Calculated properties

DFT (r2SCAN) run on CrO4Zn2 in C2/c, no. 15, cell parameters taken from Zn2WO4 finished: magnetic moment = 0.29 μB/atom
DFT (r2SCAN) run on AsCu3Se4 in Pm, no. 6, cell parameters taken from Cu3AsS4 finished: ⟨dNN⟩ = 2.320 Å, ⟨d⟩ from the Se site to its 4 NNs = 2.446 Å